compound; system; method; remark; XPS binding-energy shift of Ge 2p from the same atom's defect-free value [eV]
pseudomorphic Si0.5Ge0.5 on Si(001); "Ge atom (bonded to 1 Si at 2.42 Å and 2 Ge at 2.45 to 2.60 Å; 2.0 Å from the defect's centre; 4.9 Å into the Si0.5Ge0.5 from the interface) at a Si vacancy (charge 0; 3.5 Å into the Si0.5Ge0.5 from the interface) in a stack"; HSE06 ΔSCF; "atoms' shifts narrowly missed their lab check; one small model of the interface"; -0.05